DFT results

r2SCAN run on Ca5 In2 N4 [Cmce], (100) surface, Ca5 In2 N4-terminated, with Ca5 In2 N4 beneath finished: outward displacement of the outermost In atoms relative to the slab centre = 0.11 Å
r2SCAN run on KHTeOF4 [P21], (10-1) surface, ending in half a plane of F over half a plane of F and Te finished: outward displacement of the outermost F atoms relative to the slab centre = -0.18 Å
r2SCAN run on Ca3 P14 Si8 [P2_1/c], (100) surface, P-terminated, with P, P and 2 Si beneath finished: outward displacement of the outermost P atoms relative to the slab centre = -0.01 Å
r2SCAN run on Ba1 O5 Sr4 [C2/m], (010) surface, Ba1 O5 Sr4-terminated, with Ba1 O5 Sr4 beneath finished: outward displacement of the outermost Sr atoms relative to the slab centre = -0.15 Å, outward displacement of the outermost Ba atoms relative to the slab centre = 0.08 Å
r2SCAN run on CaCu4P3 [P4/mmm], (001) surface, ending in half a plane of Ca over P finished: outward displacement of the outermost Ca atoms relative to the slab centre = -0.22 Å
r2SCAN run on O4 Rh1 Sr2 [I4/mmm], (101) surface, terminated by half a layer of O, with Sr beneath finished: outward displacement of the outermost O atoms relative to the slab centre = -0.04 Å
r²SCAN+rVV10 run on Hf1 S3 [P2_1/m], (101) surface, S-terminated, with S and HfS beneath finished: outward displacement of the outermost S atoms relative to the slab centre = 0.05 Å
r2SCAN run on Na1 Nb1 O6 Sr3 [R-3c], (11-20) surface, terminated by 2 Sr, with 2 O beneath finished: outward displacement of the outermost Sr atoms relative to the slab centre = -0.22 Å
r²SCAN+U run on CuNiCr2O8 [C2/m], (100) surface, ending in O over O and Cr finished: outward displacement of the outermost O atoms relative to the slab centre = 0.06 Å
r2SCAN run on La1 Pd5 [P6/mmm], (10-11) surface, terminated by half a layer of Pd, with Pd and LaPd2 beneath finished: outward displacement of the outermost Pd atoms relative to the slab centre = -0.05 Å
r2SCAN run on CaSeO4 [Cmce], (110) surface, ending in O over O and CaSe finished: outward displacement of the outermost O atoms relative to the slab centre = 0.03 Å
r2SCAN run on ScTa4B6 [Cmmm], (010) surface, ending in B over Ta, Ta, B and B finished: outward displacement of the outermost B atoms relative to the slab centre = -0.24 Å
r2SCAN run on In2 O1 Y4 [P2_1/m], (10-1) surface, O-terminated, with Y beneath finished: outward displacement of the outermost O atoms relative to the slab centre = -0.18 Å
r2SCAN run on Ba12 Cl5 F19 [P-62m], (10-10) surface, F-terminated, with Ba beneath finished: outward displacement of the outermost F atoms relative to the slab centre = -0.04 Å
r²SCAN+rVV10 run on Pt2 S3 [R-3m], (0001) surface, S-terminated, with Pt, S and S beneath finished: outward displacement of the outermost S atoms relative to the slab centre = 0.04 Å
r2SCAN run on As1 S4 Sc6 [Cmcm], (001) surface, terminated by half a layer of Sc, with S and Sc beneath finished: outward displacement of the outermost Sc atoms relative to the slab centre = -0.33 Å